Calculated properties

| Formula | Symmetry | Case | Functional | Remark | Result |
|---|---|---|---|---|---|
| zinc-blende AlAs | F-43m | vacancy on As's site, charge +3, no free-carrier scattering, 1e20 defects/cm³ | r2SCAN + T-matrix and Boltzmann transport | this method missed its lab check on dopants that give free carriers; the defect's scattering is probably a little low; a lower structure may have been missed; this charge state may not be the stable one | kL (T = 300 K, boundary scattering length 20 nm) 5.20 W/mK; kL (T = 300 K, boundary scattering length 100 nm) 8.85 W/mK; kL (T = 300 K, boundary scattering length 1000 nm) 13.8 W/mK |
| elementary step MoNI2* → MoI2* + N* over Mo/N-terminated β-Mo2N(001) | - | - | harmonic transition-state theory on optB88-vdW//rev-vdW-DF2 | the same calculation in rev-vdW-DF2 missed its lab check on barriers; the program warned about an electronic state; only an estimate, as no saddle converged | log₁₀(k_−1/s⁻¹), reverse step, per site with θ = 1 for each reacting adsorbate, T = 300 °C 2.6 |
| the gas-phase ion-pair formation e⁻ + RhO(OH) → RhO⁺ + OH⁻ + e⁻ | - | - | CCSD(T)//ωB97X-D3(BJ) | not checked against measurements; some of this molecule's thresholds have a large triples correction | thermodynamic energy threshold E_thr at 0 K 10.10 eV |
| monoclinic HfO2 | P21/c | Pb on Hf's site, net spin 1 μB at charge -1 and 0 μB at charge -2 | HSE06 | one charge is never the lowest (negative U) | transition level ε(-/2-) measured from the VBM 3.08 eV; transition level ε(-/2-) measured down from the CBM 2.64 eV |
| Mo | Im-3m | Ir on Mo's site at the 1/2⟨111⟩ edge dislocation, Burgers vector 1/2⟨111⟩, line along ⟨112⟩, glide plane (110), one defect per 7.7 Å of line | r2SCAN on PBEsol geometries | this method missed its lab check in other metals | defect–dislocation interaction energy, with attraction counted as positive 1.12 eV |
| the gas-phase reaction B(OEt)3 + H2O → B(OH)(OEt)2 + EtOH | - | - | transition-state theory on ωB97M(2)//PBE0-D3(BJ) | not checked against measurements; the barrier from the reactants' complex may be much higher | decadic logarithm of the rate per molecule (s⁻¹) at T = 200 °C with 100 Pa of the co-reactant -8.5; decadic logarithm of the rate per molecule (s⁻¹) at T = 300 °C with 100 Pa of the co-reactant -6.6; decadic logarithm of the rate per molecule (s⁻¹) at T = 400 °C with 100 Pa of the co-reactant -5.3 |
| gas-phase dissociative ionization e⁻ + c-C4F7 → c-C4F6 + F⁺ + 2 e⁻ | - | parent molecule: heptafluorocyclobutyl radical | B2GP-PLYP-D3(BJ)//ωB97X-D3(BJ) | not checked against measurements | thermodynamic energy threshold E_thr at 0 K 19.55 eV |
| NiAl | Pm-3m | Ti substituting for Ni at the (112) antiphase boundary, with a shift of 1/2[11-1] | r²SCAN | - | QTAIM charge of Ti in the site adjacent to the fault plane 1.08 e; nearest-neighbor distance of Ti on the site nearest the fault plane 2.456 Å; Bader charge on Ti in the bulk-like region far from the fault 0.84 e; nearest-neighbor distance of Ti far from the fault 2.585 Å; relaxation volume Ω_rel in the bulk-like region distant from the fault 9.5 Å3 |